[LAK on r2SCAN geometries] amorphous phase of InGaZnO4 (3 K/ps quench), In atom (bonded to 6 O; to 5 O without the defect; 3.48 Å from the defect) at interstitial H (charge -1; as H on metal; nearest metals Zn at 1.6 Å, Zn at 1.8 Å, Ga at 3.0 Å, Zn at 3.4 Å and Zn at 3.4 Å) (remark: such values missed their lab check, which had only other elements; a learned potential made the glass; usually not the lowest form at this charge; includes a lasting rearrangement of the glass): quadrupole coupling C_Q of ¹¹⁵In = 261 MHz
[r2SCAN with semicore states] non-crystalline In–Ga–Zn oxide with [In]:[Ga]:[Zn] = 3:1:2, In atom (bonded to 5 O at 2.07 to 2.23 Å), defect-free, quenched sample 5 (remark: such values missed their lab check, which had only other elements; a learned potential made the glass): quadrupole coupling C_Q of ¹¹⁵In = 357 MHz
[LAK on r2SCAN geometries] amorphous indium-gallium oxide (1:1 In:Ga), In atom (bonded to 5 O; 3.50 Å from the defect) at interstitial H (charge -1; as a hydroxyl; nearest metals Ga at 2.5 Å, In at 2.6 Å, Ga at 2.8 Å, In at 3.2 Å and In at 3.3 Å) (remark: such values missed their lab check, which had only other elements; a learned potential made the glass; metals trap two of the electrons, and in HSE06 such forms are almost never as stable as charge +1): quadrupole coupling C_Q of ¹¹⁵In = -158 MHz
[HSE06 on r2SCAN geometries] non-crystalline In–Ga–Zn oxide with [In]:[Ga]:[Zn] = 10:1:1, In atom (bonded to 5 O at 2.05 to 2.15 Å), defect-free, quenched sample 4 (remark: such values missed their lab check, which had only other elements; a learned potential made the glass): quadrupole coupling C_Q of ¹¹⁵In = 207 MHz
[LAK on r2SCAN geometries] non-crystalline In–Ga–Zn oxide with [In]:[Ga]:[Zn] = 2:1:1, In atom (with a share of the trapped electrons; neighbours O at 2.17 and 2.23 Å; nearest metal Ga at 3.01 Å; 3.64 Å from the defect) at an O vacancy holding one H (charge -1; as H on metal; the missing O was bonded to 1 In and 2 Ga; nearest metals Ga at 1.8 Å, In at 2.1 Å, Ga at 2.7 Å, In at 3.2 Å and Zn at 3.3 Å) (remark: such values missed their lab check, which had only other elements; a learned potential made the glass; it may ionize in a larger cell; metals trap two of the electrons, and in HSE06 such forms are almost never as stable as charge +1; includes a lasting rearrangement of the glass): quadrupole coupling C_Q of ¹¹⁵In = 292 MHz, field-gradient asymmetry η = 0.89
[LAK on r2SCAN geometries] amorphous indium-zinc oxide (1:2 In:Zn), In atom (bonded to 5 O; 3.97 Å from the defect) at an O vacancy (charge +2; the missing O was bonded to 4 In; nearest metals In at 2.4 Å, In at 2.4 Å, In at 2.5 Å, In at 2.7 Å and Zn at 3.0 Å) (remark: such values missed their lab check, which had only other elements; a learned potential made the glass; the structure isn't a minimum in HSE06): quadrupole coupling C_Q of ¹¹⁵In = 245 MHz
[LAK on r2SCAN geometries] non-crystalline In–Ga–Zn oxide with [In]:[Ga]:[Zn] = 4:1:1, In atom (bonded to 5 O and 1 H; to 5 O without the defect; 2.10 Å from the defect) at an O vacancy holding one H (charge +1; as H on metal; the missing O was bonded to 3 In and 1 Zn; nearest metals Zn at 1.9 Å, In at 2.1 Å, In at 2.2 Å, In at 2.4 Å and In at 3.6 Å) (remark: such values missed their lab check, which had only other elements; a learned potential made the glass): quadrupole coupling C_Q of ¹¹⁵In = 211 MHz
[r2SCAN] non-crystalline In–Ga–Zn oxide with [In]:[Ga]:[Zn] = 5:1:3, In atom (bonded to 6 O; 3.91 Å from the defect) at an O vacancy holding two H (charge 0; as two H on metals; the missing O was bonded to 2 In and 1 Zn; nearest metals In at 2.1 Å, In at 2.1 Å, Zn at 2.2 Å, In at 3.2 Å and Zn at 3.2 Å) (remark: such values missed their lab check, which had only other elements; a learned potential made the glass): quadrupole coupling C_Q of ¹¹⁵In = -226 MHz, field-gradient asymmetry η = 0.68
[LAK on r2SCAN geometries] non-crystalline In–Ga–Zn oxide with [In]:[Ga]:[Zn] = 4:2:3, In atom (bonded to 4 O at 1.98 to 2.12 Å), defect-free, quenched sample 2 (remark: such values missed their lab check, which had only other elements; a learned potential made the glass): quadrupole coupling C_Q of ¹¹⁵In = -352 MHz
[LAK on r2SCAN geometries] amorphous indium-gallium oxide (2:1 In:Ga), In atom (bonded to 6 O; to 7 O without the defect; 2.39 Å from the defect) at an O vacancy (charge +2; the missing O was bonded to 3 In and 1 Ga; nearest metals In at 2.1 Å, Ga at 2.1 Å, In at 2.4 Å, In at 2.7 Å and Ga at 3.1 Å) (remark: such values missed their lab check, which had only other elements; a learned potential made the glass): quadrupole coupling C_Q of ¹¹⁵In = -207 MHz
[r2SCAN] non-crystalline In–Ga–Zn oxide with [In]:[Ga]:[Zn] = 2:1:3, In atom (bonded to 6 O; to 5 O without the defect; 2.33 Å from the defect) at an O vacancy (charge +2; the missing O was bonded to 2 In, 1 Ga and 1 Zn; nearest metals In at 2.2 Å, Ga at 2.3 Å, In at 2.3 Å, Zn at 2.9 Å and Zn at 3.4 Å) (remark: such values missed their lab check, which had only other elements; a learned potential made the glass; includes a lasting rearrangement of the glass): quadrupole coupling C_Q of ¹¹⁵In = 192 MHz, field-gradient asymmetry η = 0.52
[r2SCAN] amorphous In-Ga-Zn oxide (In:Ga:Zn = 3:2:1), In atom (bonded to 5 O at 2.03 to 2.34 Å), defect-free, quenched sample 1 (remark: such values missed their lab check, which had only other elements; a learned potential made the glass): quadrupole coupling C_Q of ¹¹⁵In = 179 MHz, field-gradient asymmetry η = 0.30
[r2SCAN] amorphous In2O3, In atom (bonded to 5 O; 3.97 Å from the defect) at interstitial H (charge -1; as H on metal; nearest metals In at 1.9 Å, In at 2.0 Å, In at 2.8 Å, In at 2.8 Å and In at 3.3 Å) (remark: such values missed their lab check, which had only other elements; a learned potential made the glass; usually not the lowest form at this charge): quadrupole coupling C_Q of ¹¹⁵In = 180 MHz, field-gradient asymmetry η = 0.84
[HSE06 on r2SCAN geometries] amorphous indium-zinc oxide (1:1 In:Zn), In atom (bonded to 5 O; 3.24 Å from the defect) at interstitial H (charge -1; as H on metal; nearest metals In at 1.8 Å, Zn at 2.3 Å, Zn at 2.6 Å, Zn at 2.7 Å and In at 3.2 Å) (remark: such values missed their lab check, which had only other elements; a learned potential made the glass; usually not the lowest form at this charge): quadrupole coupling C_Q of ¹¹⁵In = -174 MHz
[HSE06 on r2SCAN geometries] amorphous In-Ga-Zn oxide (In:Ga:Zn = 1:2:1), In atom (bonded to 5 O at 2.05 to 2.28 Å), defect-free, quenched sample 4 (remark: such values missed their lab check, which had only other elements; a learned potential made the glass): quadrupole coupling C_Q of ¹¹⁵In = -244 MHz
[r2SCAN] non-crystalline In–Ga–Zn oxide with [In]:[Ga]:[Zn] = 1:3:2, In atom (bonded to 5 O at 2.08 to 2.16 Å), defect-free, quenched sample 4 (remark: such values missed their lab check, which had only other elements; a learned potential made the glass): quadrupole coupling C_Q of ¹¹⁵In = 154 MHz, field-gradient asymmetry η = 0.65
[HSE06 on r2SCAN geometries] non-crystalline In–Ga–Zn oxide with [In]:[Ga]:[Zn] = 2:3:1, In atom (bonded to 5 O; 3.85 Å from the defect) at interstitial H (charge -1; as a hydroxyl; nearest metals Ga at 2.3 Å, Ga at 2.4 Å, Ga at 2.5 Å, In at 2.5 Å and In at 2.8 Å) (remark: such values missed their lab check, which had only other elements; a learned potential made the glass; it may ionize in a larger cell; metals trap two of the electrons, and in HSE06 such forms are almost never as stable as charge +1): quadrupole coupling C_Q of ¹¹⁵In = -190 MHz
[LAK on r2SCAN geometries] non-crystalline In–Ga–Zn oxide with [In]:[Ga]:[Zn] = 3:1:1, In atom (bonded to 5 O; 3.68 Å from the defect) at an O vacancy (charge 0; the missing O was bonded to 2 In and 2 Zn; nearest metals In at 1.8 Å, Zn at 2.0 Å, Zn at 2.1 Å, In at 2.4 Å and Zn at 3.2 Å) (remark: such values missed their lab check, which had only other elements; a learned potential made the glass): quadrupole coupling C_Q of ¹¹⁵In = 155 MHz
[r2SCAN] amorphous In-Ga-Zn oxide (In:Ga:Zn = 1:1:4), In atom (bonded to 5 O at 2.10 to 2.26 Å), defect-free, quenched sample 4 (remark: such values missed their lab check, which had only other elements; a learned potential made the glass): quadrupole coupling C_Q of ¹¹⁵In = -176 MHz, field-gradient asymmetry η = 0.86
[r2SCAN] amorphous In-Ga oxide (In:Ga = 3:1), In atom (bonded to 6 O at 2.14 to 2.34 Å), defect-free, quenched sample 1 (remark: such values missed their lab check, which had only other elements; a learned potential made the glass): quadrupole coupling C_Q of ¹¹⁵In = -140 MHz, field-gradient asymmetry η = 0.64
[LAK on r2SCAN geometries] non-crystalline In–Ga–Zn oxide with [In]:[Ga]:[Zn] = 2:2:1, In atom (bonded to 5 O; 3.27 Å from the defect) at interstitial H (charge +1; as a hydroxyl; nearest metals In at 2.4 Å, In at 2.6 Å, Ga at 2.7 Å, In at 3.1 Å and In at 3.3 Å) (remark: such values missed their lab check, which had only other elements; a learned potential made the glass; includes a lasting rearrangement of the glass; the sign means little, as η is near 1): quadrupole coupling C_Q of ¹¹⁵In = 181 MHz